Calculated properties

| Compound | Case | Functional | Remark | Enthalpy change from the free reactants at 298 K [kJ mol⁻¹] |
|---|---|---|---|---|
| entrance-channel complex of the gas-phase WHBr4 + BH3 → WH2Br3 + BH2Br exchange reaction | doublet state | ωB97M-V//ωB97X-D3(BJ) (ωB97X-V for some structures) | not checked against measurements; strong spin-orbit coupling is left out | -93.7 |
| product complex of the gas-phase protolysis Al(CH3CH(CH3)O)(CH3)2 + CH3OH → Al(CH3O)(CH3)2 + CH3CH(CH3)OH | in the singlet electronic state | ωB97M-V//ωB97X-D3(BJ) | not checked against measurements | -88.1 |
| the product complex of the gas-phase ligand exchange WH3(O)Cl + AlH3 → WH4(O) + AlH2Cl | singlet | r2SCAN-D4//ωB97X-D3(BJ) | not checked against measurements | -160.1 |
| post-reaction complex of the ligand exchange VOCl3 + Al(C2H5)3 → VO(C2H5)Cl2 + Al(C2H5)2Cl in the gas phase | in the singlet electronic state | ωB97M-V//ωB97X-D3(BJ) | not checked against measurements | -150.8 |
| pre-reaction complex of the gas-phase protolysis RuF5 + (CH3)2NNH2 → Ru(CH3N(CH3)NH)F4 + HF | quartet PES | PBE0-D3(BJ)//ωB97X-D3(BJ) | not checked against measurements; spin-contaminated | -176.3 |
| an intermediate of the gas-phase reaction Hf(CH3O)3Cp + cyclo[NHSiH2NHSiH2] → Hf(NHSiH2NHSiH2OCH3)(CH3O)2Cp | singlet, with both the old and the new bonds, off the path; second reactant: a molecular model of a silazane ring of two Si; surface modeled: silicon nitride | PW6B95-D3(BJ)//ωB97X-D3(BJ) | not checked against measurements; a structure keeps a stray imaginary mode | -84.6 |
| post-reaction complex of the ligand exchange VOCl3 + AlI3 → VOCl2I + AlClI2 in the gas phase | in the singlet electronic state | ωB97M-V//ωB97X-D3(BJ) | not checked against measurements | -68.5 |
| post-reaction complex of the ligand exchange MoH(O)2Cl + SiH4 → MoH2(O)2 + SiH3Cl in the gas phase | in the singlet electronic state | PBE0-D3(BJ)//ωB97X-D3(BJ) | not checked against measurements | 27.8 |
| reactant complex of the gas-phase protolysis NbH3Cp2 + HCl → NbH3CpCl + CpH | in the singlet electronic state | ωB97M-V//ωB97X-D3(BJ) | not checked against measurements | -27.1 |
| MoOF4·CH3CH(CH3)OH reactant complex preceding gas-phase protolysis to MoO(CH3CH(CH3)O)F3 + HF | in the singlet electronic state | PBE0-D3(BJ)//ωB97X-D3(BJ) | not checked against measurements | -74.4 |
| the product complex of the gas-phase ligand exchange Sc(N(CH3)2)3 + AlCl3 → Sc(N(CH3)2)2Cl + Al(N(CH3)2)Cl2 | singlet | PW6B95-D3(BJ)//ωB97X-D3(BJ) | not checked against measurements | -350.4 |
| intermediate of the gas-phase ligand exchange Ni(Me-amd)2 + BH3 → NiH(Me-amd) + BH2N(C(CH3)(NCH3))(CH3) | singlet, with both the old and the new bonds; Me-amd: N,N'-dimethylacetamidinate | ωB97M-V//ωB97X-D3(BJ) | not checked against measurements; spin-contaminated | -218.5 |
| product complex of the gas-phase silylation Cu(dmap)2 + SiHCl3 → Cu(SiCl3)(dmap) + Hdmap | doublet; Hdmap: 1-dimethylamino-2-propanol, dmap: 1-dimethylamino-2-propoxide | r2SCAN-D4//ωB97X-D3(BJ) | not checked against measurements | -31.1 |
| entrance-channel complex of the gas-phase InCl3 + Ga(CH3)3 → In(CH3)Cl2 + Ga(CH3)2Cl exchange reaction | in the singlet electronic state | ωB97M-V//ωB97X-D3(BJ) | not checked against measurements | -42.4 |
| exit-channel complex of the gas-phase W(CH3)6 + NH2 → W(CH2)(CH3)5 + NH3 abstraction | doublet state | r2SCAN-D4//ωB97X-D3(BJ) | not checked against measurements | -76.7 |
| reactant complex of the gas-phase oxidative addition Rh(Me-amd)(CO)2 + N2H4 → Rh(Me-amd)(NH2)2(CO)2 | singlet; Me-amd: N,N'-dimethylacetamidinate | r2SCAN-D4//ωB97X-D3(BJ) | not checked against measurements | -25.6 |
| post-reactive complex in the gas-phase reaction of IrF6 with PH3 to give Ir(PH2)F5 and HF | quartet PES | r2SCAN-D4//ωB97X-D3(BJ) | not checked against measurements; strong spin-orbit coupling is left out | -80.9 |
| product complex of the gas-phase protolysis Ir(acac)(CO)2 + HBr → IrBr(CO)2 + Hacac | singlet; Hacac: acetylacetone (enol), acac: acetylacetonate | PW6B95-D3(BJ)//ωB97X-D3(BJ) | not checked against measurements | -56.7 |
| pre-reaction complex of the gas-phase protolysis Ti(OH)Br3 + H2O → Ti(OH)2Br2 + HBr | in the singlet electronic state | PW6B95-D3(BJ)//ωB97X-D3(BJ) | not checked against measurements | -33.6 |
| the reactant complex of the gas-phase insertion RhCl(CO)2 + SiHCl → Rh(SiHCl2)(CO)2 | singlet | r2SCAN-D4//ωB97X-D3(BJ) | not checked against measurements | -211.9 |
| product complex (PC) of WF6(g) + Si(OH)(OSiH3)3(g) → W(OH)F5(g) + SiF(OSiH3)3(g) | singlet; second reactant: a molecular model of a lone silanol; surface modeled: silica | r2SCAN-D4//ωB97X-D3(BJ) | not checked against measurements | -64.1 |
| pre-reaction complex of the gas-phase protolysis Ti(CH3O)3F + CH3OH → Ti(CH3O)4 + HF | in the singlet electronic state | PW6B95-D3(BJ)//ωB97X-D3(BJ) | not checked against measurements | -36.6 |
| the reactant complex of the gas-phase oxidative addition Ni(CO)3 + PH3 → NiH(PH2)(CO)3 | singlet | r2SCAN-D4//ωB97X-D3(BJ) (ωB97X-V for some structures) | not checked against measurements | -104.0 |
| product complex of the gas-phase protolysis Rh(acac)(cod) + HN(CH3)2 → Rh(N(CH3)2)(cod) + Hacac | singlet; Hacac: acetylacetone (enol), acac: acetylacetonate, cod: 1,5-cyclooctadiene | PBE0-D3(BJ)//ωB97X-D3(BJ) | not checked against measurements | 89.2 |
| entrance-channel complex of the gas-phase ScBr3 + SiH2I2 → ScBr2I + SiH2BrI exchange reaction | in the singlet electronic state | ωB97M-V//ωB97X-D3(BJ) | not checked against measurements | -70.5 |
| reactant complex of the gas-phase ligand exchange Ni(Me-amd)2 + BH3 → NiH(Me-amd) + BH2N(C(CH3)(NCH3))(CH3) | singlet; Me-amd: N,N'-dimethylacetamidinate | r2SCAN-D4//ωB97X-D3(BJ) | not checked against measurements; spin-contaminated | -141.7 |
| post-reaction complex of the ligand exchange Ta(CH3O)2(CH3)3 + Al(CH3)3 → Ta(CH3O)(CH3)4 + Al(CH3O)(CH3)2 in the gas phase | in the singlet electronic state | ωB97M-V//ωB97X-D3(BJ) | not checked against measurements | -109.4 |
| entrance-channel complex of the gas-phase ZrHF3 + AlH3 → ZrH2F2 + AlH2F exchange reaction | in the singlet electronic state | r2SCAN-D4//ωB97X-D3(BJ) | not checked against measurements | -151.4 |
| the reactant complex of the gas-phase protolysis InF2I + HI → InFI2 + HF | singlet | PBE0-D3(BJ)//ωB97X-D3(BJ) | not checked against measurements | -40.2 |
| post-reaction complex of the ligand exchange ZrCl4 + Ga(CH3)3 → Zr(CH3)Cl3 + Ga(CH3)2Cl in the gas phase | in the singlet electronic state | PW6B95-D3(BJ)//ωB97X-D3(BJ) | not checked against measurements | -46.9 |